{"compound": "ordered Cs1.5K0.5H2SSe", "space_group": "P1", "method": "r²SCAN", "electron effective mass [mₑ]": 0.40}
{"compound": "Sr3SSe2", "space_group": "P-3m1", "method": "WC", "electron effective mass [mₑ]": 0.40}
{"compound": "ordered In0.2Al0.8As0.2P0.8", "space_group": "Imm2", "method": "r2SCAN+D3(BJ)", "electron effective mass [mₑ]": 0.34}
{"compound": "VMoF6", "space_group": "R-3", "method": "r²SCAN", "remark": "doubtful", "electron effective mass [mₑ]": 2.44}
{"compound": "Al4ZrSiO10", "space_group": "Amm2", "method": "MN15-L", "electron effective mass [mₑ]": 0.62}
{"compound": "IrAlF6", "space_group": "R-3", "method": "vdW-DF2", "electron effective mass [mₑ]": 2.72}
{"compound": "BaAl2S4", "space_group": "I422", "method": "BEEF-vdW", "electron effective mass [mₑ]": 0.63}
{"compound": "ordered Cs0.5K0.25Rb0.25Mg0.5Cd0.5Sb", "space_group": "Fmm2", "method": "LDA", "remark": "doubtful: the gap is so narrow that the bands may be inverted", "electron effective mass [mₑ]": 0.13}